Relaxed structures from a DFT study of Ti on Si's site near the interface of SiO2 on Si3N4

They can include metastable forms and reference structures, such as a clean host or a free molecule. Learned potentials proposed many of the starting structures, and made any amorphous part.

A periodic cell (H22N162O150Si193Ti, charge -1, net moment 1 μB), relaxed in HSE06:
528
Lattice="11.3 11.3 0 -11.3 11.3 0 0.0291 0.0511 25.4063" pbc="T T T"
Si 1.052 7.977 0.002
O 8.463 8.903 0.082
O -5.004 10.15 0.13
Si -4.434 8.632 0.235
O 6.339 10.19 0.165
O -2.257 5.888 0.342
N 1.833 6.571 0.342
Si 6.91 8.671 0.284
Si -8.077 9.735 0.3
Si 3.213 9.776 0.319
O -0.823 10.613 0.333
O 10.556 10.609 0.335
N -0.59 7.908 0.441
O -2.277 17.214 0.364
N 1.809 17.77 0.356
N -0.557 19.174 0.454
Si -1.672 2.236 0.687
Si -1.658 13.562 0.708
O 5 5.992 0.768
N -7.093 8.374 0.801
N 4.227 8.451 0.824
O 5.011 17.223 0.79
O -0.22 2.917 0.913
N 1.668 9.339 0.883
N 1.695 20.562 0.884
Si 1.139 1.972 1.002
O -0.208 14.262 0.953
Si 3.468 3.85 1.144
N -7.518 11.148 1.079
N 3.788 11.191 1.104
Si 1.158 13.335 1.075
Si -5.21 16.141 1.064
Si 6.144 16.101 1.085
N -2.988 3.095 1.302
Si -5.787 10.928 1.274
Si 5.515 10.936 1.3
N -2.99 14.411 1.285
Si 3.491 15.141 1.343
Si -1.261 6.623 1.392
Si -1.284 17.926 1.418
O 2.543 2.55 1.516
N -5.035 12.36 1.6
N 6.276 12.361 1.646
O 2.559 13.858 1.695
N -6.23 14.849 1.693
N 5.1 14.829 1.742
N -4.664 7.974 1.825
N 9.266 12.162 1.841
Si 1.57 6.154 1.905
N 6.639 8.01 1.863
Si -0.682 11.139 1.892
Si 10.638 11.139 1.9
N -2.036 12.192 1.852
N -0.067 5.528 1.991
N -0.087 16.82 2.011
Si 1.533 17.44 1.978
Si -3.532 12.921 2.071
Si 7.787 12.905 2.098
N 0.691 0.888 2.23
N 0.674 12.2 2.229
N 2.739 4.949 2.257
N -4.168 5.292 2.423
Si -6.256 8.431 2.367
Si 5.041 8.461 2.384
N 2.725 16.274 2.351
N -4.198 16.608 2.414
Si 1.313 9.212 2.575
Si 1.314 20.499 2.577
Si -5.802 13.502 2.678
Si 5.534 13.478 2.744
Si -3.239 3.906 2.803
N -6.089 10.071 2.792
N 5.212 10.097 2.826
Si -3.278 15.218 2.782
Si -3.887 6.932 2.942
N -2.136 7.11 2.889
H -1.017 9.064 2.942
N -0.313 9.79 2.866
Si -7.542 11.035 2.87
Si 3.761 11.051 2.892
N -2.147 18.409 2.905
H -1.018 20.356 2.941
N -0.307 21.074 2.862
Si -3.908 18.238 2.953
N 1.489 7.564 3.072
N 1.483 18.85 3.085
Si -0.284 4.629 3.432
N -4.244 13.876 3.393
N 7.094 13.869 3.429
H 3.62 6.936 3.462
N -8.907 10.19 3.511
N 2.389 10.209 3.518
Si -0.322 15.925 3.457
H 3.616 18.223 3.468
N -7.004 12.587 3.599
N 4.312 12.595 3.649
N 0.912 3.432 3.711
N -1.779 3.859 3.733
N -6.887 7.5 3.682
N 4.409 7.519 3.69
N -1.818 15.162 3.725
Si 0.725 1.711 3.816
Si 2.429 4.247 3.769
Si 0.709 13.005 3.837
N 0.876 14.735 3.75
Si 2.38 15.547 3.858
H -1.556 1.881 4.092
H -1.58 13.153 4.079
N -0.817 1.302 4.455
Si -1.628 6.714 4.521
N -0.832 12.6 4.464
Si -1.647 18.016 4.537
N -0.122 5.996 4.639
N -4.468 7.378 4.572
N 6.828 7.379 4.588
N -0.139 17.301 4.649
N 2.438 5.667 4.679
Si 1.361 6.918 4.69
N 2.415 16.975 4.739
Si 1.341 18.223 4.727
N -9.333 12.448 4.904
N 1.958 12.453 4.916
N 3.453 3.53 4.956
N 3.425 14.833 5.01
N -2.85 5.553 5.107
Si -6.05 7.209 5.149
Si -9.402 10.726 5.092
Si 1.896 10.725 5.099
Si -7.768 13.17 5.081
Si 3.523 13.171 5.114
N -2.861 16.853 5.124
Si 5.242 7.212 5.152
H -3.898 13.768 5.189
H 7.433 13.774 5.197
Si -2.247 4.023 5.446
Si -2.274 15.313 5.441
N 0.329 10.418 5.677
N 0.331 21.717 5.671
N -2.029 7.778 5.836
Si -1.014 11.611 5.782
Si 10.29 11.616 5.774
Si 3.308 4.984 5.92
Si -3.505 6.846 5.909
N -3.247 14.007 5.947
Si -3.517 18.146 5.925
N -2.037 19.077 5.85
N 4.864 5.671 6.014
N 8.078 14.018 5.959
Si 3.311 16.297 5.964
N 4.872 16.969 6.015
N 1.875 7.682 6.196
N -8.229 10.143 6.237
N 3.066 10.142 6.248
N 1.859 19 6.216
N -2.376 10.681 6.272
N 8.926 10.685 6.27
H -0.443 16.273 6.343
H -0.425 4.99 6.356
H -5.748 10.669 6.422
H 5.55 10.671 6.429
N -6.233 8.274 6.548
N -1.11 4.303 6.65
N 5.065 8.277 6.553
N -1.117 15.576 6.634
N -7.119 12.837 6.669
N 4.176 12.834 6.692
Si -7.942 8.525 6.792
Si 3.356 8.518 6.788
Si -2.002 9.081 6.883
Si -2.008 20.386 6.887
Si -7.022 11.136 6.962
Si 4.276 11.13 6.973
N -0.569 0.849 7.32
N 2.284 5.157 7.343
N -0.571 12.147 7.325
N -4.291 6.554 7.386
Si 0.356 10.638 7.38
N 2.288 16.473 7.378
Si -5.514 16.573 7.422
Si 5.8 16.573 7.422
N -4.301 17.854 7.399
Si 0.355 21.938 7.375
Si -3.833 13.788 7.539
Si 7.476 13.793 7.544
N -5.236 14.844 7.645
N 6.069 14.844 7.647
Si 1.839 6.781 7.72
N -3.603 9.159 7.73
N 7.691 9.165 7.731
Si -3.318 10.892 7.741
Si 7.981 10.897 7.739
Si 1.837 18.096 7.742
Si -4.969 8.132 7.839
Si 6.324 8.136 7.842
N -0.539 9.281 7.947
N -4.502 12.167 7.912
N 6.8 12.173 7.915
N -0.542 20.584 7.948
N -9.668 11.505 8.139
N 1.631 11.507 8.145
Si -6.621 13.845 8.074
Si 4.683 13.847 8.086
Si -1.038 3.794 8.238
Si -1.042 15.088 8.229
N 0.593 3.154 8.274
N 3.168 7.683 8.319
N 0.593 14.455 8.272
N 3.173 18.994 8.325
Si 0.536 1.492 8.408
Si 0.534 12.792 8.412
N -2.366 2.717 8.505
N -2.373 14.013 8.497
Si 1.967 4.063 8.612
Si 1.962 15.364 8.629
N -7.086 10.846 8.692
N 4.215 10.845 8.702
N 4.902 5.538 8.845
N 4.914 16.844 8.842
N 0.593 6.945 8.925
N -8.029 14.384 8.874
N 3.273 14.391 8.883
N 0.592 18.254 8.942
N -2.424 11.16 9.183
N 8.878 11.16 9.181
Si -5.637 11.67 9.226
Si 5.665 11.671 9.231
Si 0.247 8.596 9.288
Si 0.24 19.906 9.295
Si 4.3 7.013 9.432
Si -8.705 10.969 9.426
Si 2.595 10.967 9.431
Si 4.307 18.315 9.433
N -5.674 8.145 9.456
N 5.619 8.145 9.457
N -1.071 4.86 9.583
Si -1.891 12.757 9.572
Si 9.413 12.755 9.573
N -1.073 16.157 9.573
H -6.017 16.283 9.601
H 5.286 16.284 9.6
N -6.203 13.158 9.7
N 5.097 13.158 9.708
N 1.695 9.544 9.86
N 1.692 20.849 9.862
N -0.208 1.262 9.968
N -0.212 12.567 9.97
H -1.908 4.813 10.143
N 1.722 4.835 10.147
H -1.936 16.162 10.094
Si 0.257 5.74 10.189
N 1.71 16.129 10.162
Si 0.25 17.039 10.194
N 6.469 10.647 10.293
N -4.834 10.65 10.292
Si -7.733 13.594 10.406
Si 3.565 13.594 10.412
Si -3.249 11.181 10.671
Si 8.055 11.177 10.669
N -8.889 12.292 10.663
N 2.408 12.292 10.667
Si -5.424 9.137 10.833
Si 5.874 9.134 10.833
N -0.39 8.672 10.882
N -0.394 19.98 10.89
N 3.874 6.488 11.03
H -2.497 7.031 11.038
N -2.857 12.876 10.971
N 8.447 12.872 10.972
N 3.869 17.788 11.026
H -2.496 18.335 11.025
Si 2.935 5.019 11.339
Si 2.93 16.32 11.344
Si 0.655 0.856 11.365
Si 0.65 12.156 11.368
Si 1.176 9.206 11.454
Si 1.176 20.509 11.458
N -7.633 14.77 11.708
N 3.665 14.772 11.71
N -0.123 6.247 11.829
Si -1.321 7.531 11.761
N -0.128 17.55 11.833
Si -1.326 18.833 11.761
O -4.242 8.745 11.914
O 7.056 8.736 11.912
N -6.818 9.163 11.906
N 4.481 9.161 11.907
N -2.593 10.76 12.227
N 8.709 10.754 12.226
Si -7.531 7.632 12.308
Si 3.77 7.629 12.313
N -10.347 10.673 12.269
N 0.947 10.67 12.266
N 2.044 8.012 12.392
N 2.044 19.314 12.392
Si -2.219 12.472 12.483
Si 9.087 12.466 12.482
N -0.509 1.588 12.592
N -0.513 12.89 12.595
O 2.239 5.413 12.768
O 2.238 16.718 12.774
Si 1.16 6.612 12.923
O 5.596 16.031 12.941
Si 1.157 17.916 12.926
Si -3.855 9.935 12.995
Si 7.445 9.928 12.991
N -5.205 11.056 13.026
N 6.094 11.052 13.023
O -5.709 16.023 12.966
N -1.688 8.157 13.314
Si -6.677 10.232 13.305
Si 4.618 10.232 13.302
Si -6.792 14.82 13.262
Si 4.519 14.825 13.254
N -1.704 19.449 13.313
H -1.115 8.968 13.519
O -8.025 11.111 13.506
O 3.269 11.111 13.503
H -1.134 20.261 13.521
O -5.908 13.526 13.595
O 5.405 13.531 13.581
N -6.642 7.049 13.748
O -3.267 12.946 13.656
O 8.038 12.939 13.655
N 4.65 7.047 13.759
Si -9.586 10.744 13.786
Si 1.708 10.74 13.784
Si -5.291 5.958 13.911
O -3.846 6.749 13.883
Si -4.792 12.441 13.947
Si 6.511 12.438 13.94
Si -5.311 17.247 13.945
O -3.858 18.027 13.923
Si 0.112 1.875 14.136
Si 0.109 13.175 14.139
O 1.147 3.101 14.234
O 1.156 14.394 14.225
O 0.843 6.88 14.502
Si -2.888 7.935 14.515
O 0.839 18.19 14.504
Si -2.897 19.227 14.521
O 3.573 3.714 14.619
N -3.727 9.438 14.645
N 7.568 9.431 14.64
O -10.345 11.877 14.609
O 0.943 11.869 14.609
O 3.587 15.01 14.614
O 1.512 9.424 14.668
O 1.518 20.73 14.673
N -6.444 9.541 14.89
N 4.849 9.542 14.886
O -1.065 2.103 15.194
Si -6.779 7.915 15.238
Si 4.514 7.919 15.246
O -1.062 13.419 15.203
O -5.095 5.162 15.319
Si 2.223 3.291 15.445
Si 1.528 8.021 15.449
Si 2.233 14.587 15.434
O -5.152 16.454 15.364
O -4.897 11.827 15.46
O 6.398 11.826 15.453
Si 1.533 19.326 15.452
Si -5.012 10.191 15.628
Si 6.285 10.189 15.614
O 3.045 7.637 15.832
O 3.051 18.931 15.821
O -2.194 7.75 15.958
O -2.182 19.056 15.957
O -5.67 7.394 16.327
O 5.623 7.401 16.34
O -8.9 13.179 16.276
O 2.39 13.174 16.267
O 1.528 4.374 16.487
O 1.552 15.687 16.465
Si -4.97 5.965 16.712
Si -4.984 17.274 16.745
Si -1.072 1.967 16.796
O -0.802 5.797 16.846
Si -1.067 13.285 16.806
O -0.793 17.089 16.832
O 0.809 8.238 16.868
O 0.824 19.543 16.877
Si -2.007 6.792 17.245
O -5.159 9.976 17.241
O 6.141 9.96 17.22
O 8.737 12.834 17.161
O -2.572 12.918 17.185
Si -1.999 18.084 17.233
O 0.076 0.955 17.288
O -3.484 6.101 17.342
O 0.061 12.239 17.281
O -3.475 17.395 17.321
Si 0.196 4.661 17.417
Si -9.619 12.194 17.403
Si 1.669 12.181 17.39
Si 0.227 15.973 17.403
O -0.736 3.359 17.498
O -9.342 10.573 17.507
O 1.955 10.56 17.5
O -0.679 14.659 17.516
O 5.467 16.411 17.734
O -5.817 16.473 17.835
Si 1.207 9.228 18.104
Si 1.211 20.543 18.109
O -6.643 14.103 18.378
O 4.666 14.086 18.381
Si 7.957 13.065 18.546
Si -5.467 10.78 18.625
Si 5.814 10.754 18.601
Si -3.348 13.121 18.577
O 7.263 14.529 18.59
O -1.65 7.513 18.665
O -0.215 9.687 18.732
O -4.464 12.008 18.699
O 6.812 11.986 18.691
O 2.248 12.856 18.745
O -4.064 14.571 18.673
Si 5.793 15.197 18.734
O -1.642 18.795 18.655
O -0.215 20.975 18.748
O -6.917 11.478 18.787
O 4.364 11.453 18.751
O -9.045 12.862 18.764
Si -5.547 15.221 18.805
O 0.543 5.065 18.926
O 0.59 16.393 18.904
Si 3.816 12.931 19.136
O 2.058 8.339 19.188
Si -7.48 12.956 19.162
O 2.092 19.685 19.191
Si -1.324 8.844 19.559
Si -1.341 20.127 19.553
O 9.028 12.747 19.7
O -2.267 12.814 19.725
O 8.535 9.549 19.757
O -2.74 9.575 19.781
O -5.26 9.842 19.934
O 6.006 9.796 19.895
O 5.732 15.922 20.166
O 3.835 17.867 20.229
O 3.788 6.54 20.315
O -5.701 15.852 20.273
Si 0.698 4.922 20.529
Si 2.449 7.451 20.515
Si 0.737 16.264 20.506
Si 2.5 18.768 20.486
O 1.828 3.787 20.718
O -7.369 13.44 20.697
O 3.916 13.396 20.677
O 1.845 15.107 20.725
Si 7.332 9.797 20.833
Si -3.928 9.835 20.866
O 1.312 17.734 20.928
O 1.263 6.402 20.963
O -0.69 8.758 21.06
Si 4.841 16.906 21.087
O -0.733 20.022 21.064
Si 4.765 5.581 21.205
Si 8.893 12.255 21.239
O -0.67 4.452 21.308
Si -2.339 12.292 21.255
O -0.644 15.835 21.293
O -3.637 11.318 21.504
O 7.589 11.287 21.464
Si 3.133 14.533 21.514
Si 3.063 3.191 21.572
O 10.148 11.311 21.614
O -1.065 11.369 21.592
O 2.8 8.493 21.704
O 2.855 19.768 21.719
O -5.495 6.517 21.979
O 5.81 6.462 22.036
O -4.025 8.688 22.005
O 7.239 8.662 21.974
O 8.813 13.687 21.995
O 3.999 15.829 21.961
O 3.86 4.534 22.1
Si -0.462 9.976 22.146
O -2.339 13.704 22.052
Si -0.509 21.235 22.152
O 1.105 10.306 22.384
O 1.071 21.549 22.365
Si -1.309 3.433 22.452
Si -1.258 14.849 22.474
O -8.776 13.59 22.768
O 2.659 13.755 22.821
O -0.176 2.357 22.862
Si -4.471 7.377 22.878
Si 6.815 7.384 22.908
Si -9.14 9.215 22.965
Si 2.17 9.237 22.986
O -0.01 13.984 23.004
O -3.199 6.446 23.272
O -3.183 17.779 23.271
O -1.194 9.499 23.497
O -1.19 20.741 23.527
Si 1.212 2.666 23.631
O -1.985 4.248 23.689
Si 1.409 14.238 23.691
O -1.964 15.626 23.705
O 1.115 4.259 23.807
O 1.229 8.194 23.797
O 1.463 15.916 23.757
O 1.272 19.443 23.801
O 3.804 6.873 23.889
O 3.682 17.838 24.011
O -8.099 9.835 24.054
O 3.194 9.888 24.071
Ti 2.474 5.53 24.174
Si -2.943 5.324 24.432
N -5.179 7.777 24.386
N 6.212 7.822 24.44
Si -2.965 16.669 24.445
Si 2.549 16.8 24.593
H -1.738 13.118 24.745
H 9.489 13.085 24.734
O 1.333 1.609 24.865
O 1.507 13.193 24.923
O 3.497 4.164 25
O -4.363 4.756 25.026
O -4.373 16.082 25.022
Si -6.584 7.163 25.133
Si 4.727 7.257 25.121
Si -1.349 9.289 25.09
Si -1.309 20.589 25.127
O 3.361 15.535 25.199
O -2.869 8.898 25.333
Si 1.09 19.288 25.394
